Simulation summary

With r²SCAN+rVV10, we obtain for tetragonal PbThSi2O8 [I-4m2] a magnetic moment per atom of 0.00 μB/atom.
Calculations on tetragonal BaMgPF [P4/nmm] with r2SCAN meta-GGA yield a magnetic moment per atom of 0.00 μB/atom.
Calculations on trigonal BaMg2BiSb [P3m1] with HSE06 hybrid DFT yield a magnetic moment per atom of 0.00 μB/atom.
Calculations on orthorhombic GaAlAsI [Cmcm] with r²SCAN+rVV10 yield a magnetic moment per atom of 0.00 μB/atom.
Calculations on CuInSiTe4 [I-4] with r²SCAN+rVV10 yield a magnetic moment per atom of 0.00 μB/atom.
With DFT (PBE), we obtain for orthorhombic BaTh2Ir3 [Cmcm] a magnetic moment per atom of 0.00 μB/atom.
With r2SCAN meta-GGA, we obtain for monoclinic NaVO3·H2O [P21] a magnetic moment per atom of 0.00 μB/atom.
Calculations on Y3S2F5 [R-3m] with r2SCAN meta-GGA yield a magnetic moment per atom of 0.00 μB/atom.
With r2SCAN meta-GGA, we obtain for LiBeAlO3 [P63mc] a magnetic moment per atom of 0.00 μB/atom.
With r2SCAN meta-GGA, we obtain for Ba2Rh3Ga [R-3m] a magnetic moment per atom of 0.00 μB/atom.
Calculations on trigonal K3InV2O8 [P-3m1] with r2SCAN meta-GGA yield a magnetic moment per atom of 0.00 μB/atom.
With r2SCAN meta-GGA, we obtain for cubic As [Pm-3m] a magnetic moment per atom of 0.00 μB/atom.
Calculations on tetragonal ThIr2B2C [I4/mmm] with r2SCAN meta-GGA yield a magnetic moment per atom of 0.00 μB/atom.
Calculations on PdSbSe [P213] with r²SCAN+rVV10 yield a magnetic moment per atom of 0.00 μB/atom.
Calculations on B2 ScZn [Pm-3m] with r2SCAN meta-GGA yield a magnetic moment per atom of 0.00 μB/atom.
With r²SCAN+rVV10, we obtain for trigonal BaGe2H [P3m1] a magnetic moment per atom of 0.00 μB/atom.
With DFT (PBE), we obtain for hexagonal BaCuSb [P63/mmc] a magnetic moment per atom of 0.00 μB/atom.
With r2SCAN meta-GGA, we obtain for rhombohedral TlLaI [R-3m] a magnetic moment per atom of 0.00 μB/atom.
With r2SCAN meta-GGA, we obtain for BaYS2 [Fd-3m] a magnetic moment per atom of 0.00 μB/atom.
Calculations on CaPb2I6 [R-3m] with rev-vdW-DF2 yield a magnetic moment per atom of 0.00 μB/atom.
With BEEF-vdW, we obtain for tetragonal YNbO4 [I41/a] a magnetic moment per atom of 0.00 μB/atom.
With r²SCAN+rVV10, we obtain for orthorhombic Ba3AsO [Pnma] a magnetic moment per atom of 0.00 μB/atom.
With r²SCAN+rVV10, we obtain for cubic Th3SnB [Pm-3m] a magnetic moment per atom of 0.00 μB/atom.
Calculations on monoclinic Pt3B [C2/m] with r2SCAN meta-GGA yield a magnetic moment per atom of 0.00 μB/atom.
Calculations on hexagonal LaNiCu [P-6m2] with r2SCAN meta-GGA yield a magnetic moment per atom of 0.00 μB/atom.
With r2SCAN meta-GGA, we obtain for PuNiSi3 [P2/m] a magnetic moment per atom of 0.00 μB/atom.
With HSE06+D3, we obtain for trigonal TaSBr [P-3m1] a magnetic moment per atom of 0.00 μB/atom.
Calculations on orthorhombic BC2N [Amm2] with r²SCAN+rVV10 yield a magnetic moment per atom of 0.00 μB/atom.
Calculations on tetragonal YThBi4 [P4mm] with r²SCAN+rVV10 yield a magnetic moment per atom of 0.00 μB/atom.
With r2SCAN meta-GGA, we obtain for Co2Ni2As3Te2 [R3m] a magnetic moment per atom of 0.00 μB/atom.
Calculations on hexagonal PrPtP [P-6m2] with r2SCAN meta-GGA (remark: 4f moments left out) yield a magnetic moment per atom of 0.00 μB/atom.
With r2SCAN meta-GGA, we obtain for tetragonal AcRhSi3 [I4mm] a magnetic moment per atom of 0.00 μB/atom.